r2SCAN+rVV10//rev-vdW-DF2 predicts that the dissociation of adsorbed SiH4 into adsorbed SiH3 and H on O-covered, Si-terminated tetragonal MoSi2(112) (7.3 O nm⁻²) (surface cell area 1.24 nm²) (remark: the same calculation in rev-vdW-DF2 missed its lab check on clean surfaces' barriers; the layer has a lower arrangement that the search missed; the surface itself rearranges; counts from the reactant's rearranged layer; may include a further rebuilding of the surface) has an ETS relative to the gas-phase reactant of 0.49 eV. optB88-vdW//rev-vdW-DF2 gives the reaction Ru(dmpd)2* → Ru(CH3C(CH)CHC(CH2)CH3)(dmpd)* + H* on Ru(0001) precovered with 3.8 NH per nm² (1.59 nm² cell, dmpd: 2,4-dimethylpentadienyl) (remark: the same calculation in rev-vdW-DF2 missed its lab check on clean surfaces' barriers; the barrier may be too low, as DFT didn't follow the whole path; any barrier to entering the layer is left out) an ETS relative to the gas-phase reactant of -0.04 eV. RPBE//rev-vdW-DF2 predicts that the reaction Cu(acac)2* → Cu(CH3C(O)CHC(CH2)O)(acac)* + H* on Al-terminated θ-CuAl2(001) precovered with 5.5 CH3 per nm² (1.83 nm² cell, acac: acetylacetonate) (remark: the surface itself rearranges; the layer rearranges into a higher form than its reference, and a lower one may exist) has an ETS relative to the gas-phase reactant of 1.36 eV and a difference in gas-referenced transition-state energy between the covered and clean surfaces (covered − clean) of 2.69 eV. RPBE//rev-vdW-DF2 predicts that *BH2Br → *BHBr + *H over Mo(111) (remark: only an estimate, as no saddle converged; a reactant or product has no intact minimum) has an ETS relative to the gas-phase reactant of -1.69 eV. RPBE//rev-vdW-DF2 gives O-O bond scission in adsorbed O2 to give 2 O* on Rh(111) precovered by 11.9 O nm⁻² (surface cell area 1.01 nm²) (remark: any barrier to entering the layer is left out) an ETS relative to the gas-phase reactant of 1.00 eV. r2SCAN+rVV10//rev-vdW-DF2 predicts that the dissociation of adsorbed HCOOH into adsorbed COOH and H on F-precovered Ir(111) (11.6 F atoms per nm²) (surface cell area 1.03 nm²) (remark: the same calculation in rev-vdW-DF2 missed its lab check on clean surfaces' barriers; any barrier to entering the layer is left out) has an ETS relative to the gas-phase reactant of -1.23 eV.